Calculated properties

We ran rVV10 on N substituting for O in montroydite (HgO) [Pnma] (1 in 16) and found that its substitution energy is 3.62 eV.